HSE run on monoclinic ZrO2, F_O-F_i pair, charge -1, spin 1/2, on the O site with 3 Zr at a mean 2.09 Å, about C1 symmetry, nucleus: Zr with 6 O at 2.03 to 2.30 Å and 1 F at 2.34 Å, 3.42 Å from the atom with the most spin (remark: not checked against measurements) finished: CQ(⁹¹Zr) = -43.1 MHz, EFG asymmetry (Vxx − Vyy)/Vzz = 0.78